First-principles data

Pd6Al2Ge [P-62m, hexagonal]; r2SCAN; formation enthalpy -0.69 eV per atom